Task: estimate the r²SCAN result for VMnIr6 [P4/mmm].
Answer: colour parameter L* 86, CIELAB a* 0.00, CIELAB yellow-blue coordinate b* -1 and CIELAB chroma C* 1

Q: What does r2SCAN+rVV10 give for Zn3(PO4)2·8H2O [#12]?
A: The effective hole mass along a direction tilted 3° from the c axis is 3.9 m0, the hole mass along the b-axis is 23 m0 and the hole eff. mass (3° from bc-plane normal) is 38 m0.

Task: estimate the r²SCAN result for Al2GeRu3 [#65].
Answer: ⟨V_Bader⟩(Ru) 19.3 Å³, ⟨V_Bader⟩(Al) 4.9 Å³ and ⟨V_Bader⟩(Ge) 12.0 Å³

Q: What does r²SCAN give for Sr2NiAgSn4 [Amm2]?
A: The main component V_zz of the EFG tensor at Ni is -2.31 ×10²¹ V/m², the nickel electric field gradient (EFG) asymmetry parameter is 0.89, the magnitude of C_Q(Ni) is 9.06 MHz, the position of the highest-frequency peak in the nickel NQR spectrum is 5.09 MHz, the main component V_zz of the EFG tensor at Ag is -2.64 ×10²¹ V/m² and the silver electric field gradient (EFG) asymmetry parameter is 0.20.

Task: estimate the r²SCAN result for RhSr3Zn [#59].
Answer: average Bader charge of Sr 1.15 e, average Bader charge of Rh -2.19 e and average Bader charge of Zn -1.25 e

Task: estimate the r2SCAN shifted to the HSE06 gap result for TlAg2AsS4 [I222].
Answer: computed absorption onset relative to the band gap 0.80 eV, direct-transition absorption onset at α = 10 × 10⁴ cm⁻¹ 2.97 eV, absorption coefficient at 589 nm from direct transitions 0.061 per μm and ideal solar cell efficiency η (thickness L = 0.5 μm, direct absorption) 9.0 %

Task: estimate the r²SCAN result for GeNi7P2 [#139].
Answer: main component V_zz of the EFG tensor at Ge -1.42 ×10²¹ V/m², germanium electric field gradient (EFG) asymmetry parameter 0.00, magnitude of C_Q(Ge) 6.74 MHz, position of the highest-frequency peak in the germanium NQR spectrum 1.12 MHz, main component V_zz of the EFG tensor at P 0.99 ×10²¹ V/m² and phosphorus electric field gradient (EFG) asymmetry parameter 0.00

Q: What does r²SCAN give for CrPdAs [Pnma]?
A: The Pd–As nearest-neighbor distance is 2.43 Å and the Cr–As nearest-neighbor distance is 2.61 Å.